Simulation summary

r2SCAN+U and HSE06 gives Ba2NiIrO6 (Fm-3m) a strongest infrared line of 573 cm-1, a strongest infrared line's intensity of 4970 km/mol, a total infrared intensity of 9621 km/mol and a highest polar longitudinal frequency of 690 cm-1.
r2SCAN gives La3Ga5ZrO14 (P321) a strongest infrared line of 501 cm-1, a strongest infrared line's intensity of 2215 km/mol, a total infrared intensity of 17511 km/mol and a highest polar longitudinal frequency of 747 cm-1.
r2SCAN gives Sr3PtGa10O20 (C2/m) a strongest infrared line of 539 cm-1, a strongest infrared line's intensity of 2494 km/mol, a total infrared intensity of 19284 km/mol and a highest polar longitudinal frequency of 848 cm-1.
r2SCAN+rVV10 and HSE06 predicts that C8H20Br2CoO6 (P-1) has a strongest infrared line of 3415 cm-1, a strongest infrared line's intensity of 3370 km/mol, a total infrared intensity of 10328 km/mol and a highest polar longitudinal frequency of 3444 cm-1.
r2SCAN predicts that La(CN2)F (Cmcm) has a strongest infrared line of 2085 cm-1, a strongest infrared line's intensity of 3500 km/mol, a total infrared intensity of 5639 km/mol and a highest polar longitudinal frequency of 2214 cm-1.
r2SCAN gives LiLa(CN2)2 (P2_1/m) a strongest infrared line of 2054 cm-1, a strongest infrared line's intensity of 5008 km/mol, a total infrared intensity of 9068 km/mol and a highest polar longitudinal frequency of 2201 cm-1.
r2SCAN predicts that CuCdAlS3 (Cm) has a strongest infrared line of 470 cm-1, a strongest infrared line's intensity of 437 km/mol, a total infrared intensity of 1878 km/mol and a highest polar longitudinal frequency of 502 cm-1.
r2SCAN gives CsSr2Nb3O10 (P4/mmm) a strongest infrared line of 175 cm-1, a strongest infrared line's intensity of 6689 km/mol, a total infrared intensity of 24104 km/mol and a highest polar longitudinal frequency of 940 cm-1.
r2SCAN predicts that PdIn6Ga2O8 (Fm-3m) has a strongest infrared line of 356 cm-1, a strongest infrared line's intensity of 10863 km/mol, a total infrared intensity of 13223 km/mol and a highest polar longitudinal frequency of 571 cm-1.
r2SCAN+rVV10 and r2SCAN gives montroydite (mercury oxide) (Pnma) a strongest infrared line of 578 cm-1, a strongest infrared line's intensity of 467 km/mol, a total infrared intensity of 838 km/mol and a highest polar longitudinal frequency of 664 cm-1.
r2SCAN gives AgAl(SO4)2 (C2/m) a strongest infrared line of 1051 cm-1, a strongest infrared line's intensity of 2086 km/mol, a total infrared intensity of 8410 km/mol and a highest polar longitudinal frequency of 1303 cm-1.
r2SCAN+rVV10 and r2SCAN gives Ga2SiTe (I-42d) a strongest infrared line of 166 cm-1, a strongest infrared line's intensity of 157 km/mol, a total infrared intensity of 585 km/mol and a highest polar longitudinal frequency of 416 cm-1.
r2SCAN predicts that Bi14MoO24 (P1) has a strongest infrared line of 202 cm-1, a strongest infrared line's intensity of 2453 km/mol, a total infrared intensity of 35683 km/mol and a highest polar longitudinal frequency of 899 cm-1.
r2SCAN+rVV10 and r2SCAN gives Ge8Te7Se (R3m) a strongest infrared line of 95 cm-1, a strongest infrared line's intensity of 5989 km/mol, a total infrared intensity of 11579 km/mol and a highest polar longitudinal frequency of 191 cm-1.
r2SCAN and HSE06 gives La3FeGaS7 (P63) a strongest infrared line of 188 cm-1, a strongest infrared line's intensity of 1427 km/mol, a total infrared intensity of 5840 km/mol and a highest polar longitudinal frequency of 392 cm-1.
r2SCAN+rVV10 and r2SCAN gives Cs3Y2I9 (P6_3/mmc) a strongest infrared line of 187 cm-1, a strongest infrared line's intensity of 537 km/mol, a total infrared intensity of 1101 km/mol and a highest polar longitudinal frequency of 203 cm-1.
r2SCAN+U and HSE06 gives CaLaCrTaO6 (Pc) a strongest infrared line of 363 cm-1, a strongest infrared line's intensity of 1312 km/mol, a total infrared intensity of 10366 km/mol and a highest polar longitudinal frequency of 762 cm-1.
r2SCAN+U and HSE06 predicts that CeB2O4Cl (P-1) has a strongest infrared line of 1385 cm-1, a strongest infrared line's intensity of 2251 km/mol, a total infrared intensity of 7347 km/mol and a highest polar longitudinal frequency of 1570 cm-1.
r2SCAN predicts that YAgS2 (Pnma) has a strongest infrared line of 244 cm-1, a strongest infrared line's intensity of 464 km/mol, a total infrared intensity of 1781 km/mol and a highest polar longitudinal frequency of 347 cm-1.
r2SCAN+U and HSE06 predicts that MnSiO3 (C2/c) has a strongest infrared line of 912 cm-1, a strongest infrared line's intensity of 640 km/mol, a total infrared intensity of 3600 km/mol and a highest polar longitudinal frequency of 1105 cm-1.
r2SCAN predicts that Ge2ON2 (Imm2) has a strongest infrared line of 744 cm-1, a strongest infrared line's intensity of 1433 km/mol, a total infrared intensity of 4314 km/mol and a highest polar longitudinal frequency of 951 cm-1.
r2SCAN gives BaSb2B2O7 (R32) a strongest infrared line of 842 cm-1, a strongest infrared line's intensity of 6402 km/mol, a total infrared intensity of 10823 km/mol and a highest polar longitudinal frequency of 1048 cm-1.
r2SCAN and HSE06 predicts that AgCuMgF6 (P-31c) has a strongest infrared line of 419 cm-1, a strongest infrared line's intensity of 1649 km/mol, a total infrared intensity of 2537 km/mol and a highest polar longitudinal frequency of 500 cm-1.
r2SCAN gives LiSr3TaO6 (R-3c) a strongest infrared line of 550 cm-1, a strongest infrared line's intensity of 1802 km/mol, a total infrared intensity of 9229 km/mol and a highest polar longitudinal frequency of 677 cm-1.
r2SCAN gives Zr3TiO8 (I-42m) a strongest infrared line of 522 cm-1, a strongest infrared line's intensity of 5728 km/mol, a total infrared intensity of 16266 km/mol and a highest polar longitudinal frequency of 799 cm-1.
r2SCAN predicts that CuBO2 (I-42d) has a strongest infrared line of 885 cm-1, a strongest infrared line's intensity of 975 km/mol, a total infrared intensity of 3686 km/mol and a highest polar longitudinal frequency of 1062 cm-1.
r2SCAN+rVV10 and r2SCAN predicts that Li2C6H4O8S2·2H2O (P-1) has a strongest infrared line of 3181 cm-1, a strongest infrared line's intensity of 5232 km/mol, a total infrared intensity of 20028 km/mol and a highest polar longitudinal frequency of 3567 cm-1.
r2SCAN+rVV10 and r2SCAN predicts that Cd4SeS3 (R3m) has a strongest infrared line of 232 cm-1, a strongest infrared line's intensity of 1063 km/mol, a total infrared intensity of 2026 km/mol and a highest polar longitudinal frequency of 298 cm-1.
r2SCAN predicts that Y2InSbO7 (Imma) has a strongest infrared line of 381 cm-1, a strongest infrared line's intensity of 1277 km/mol, a total infrared intensity of 8589 km/mol and a highest polar longitudinal frequency of 795 cm-1.
r2SCAN predicts that Sr2RhSbO6 (P2_1/c) has a strongest infrared line of 608 cm-1, a strongest infrared line's intensity of 1361 km/mol, a total infrared intensity of 8120 km/mol and a highest polar longitudinal frequency of 698 cm-1.
r2SCAN gives LaGaOSe2 (Pca21) a strongest infrared line of 261 cm-1, a strongest infrared line's intensity of 729 km/mol, a total infrared intensity of 2999 km/mol and a highest polar longitudinal frequency of 502 cm-1.
r2SCAN+U and HSE06 predicts that orthorhombic calcium manganate has a strongest infrared line of 282 cm-1, a strongest infrared line's intensity of 1431 km/mol, a total infrared intensity of 9405 km/mol and a highest polar longitudinal frequency of 785 cm-1.